{"formula": "AlGa5P3Sb3", "sg": "R3", "xc": "PET-OMat-S (machine-learned potential)", "volume [Å³/atom]": 25.4}